rock-salt ZnO, starting from the C2/c structure; rigid-ion Morse (force field); energy relative to the P42/mmc structure: -397.0 meV/atom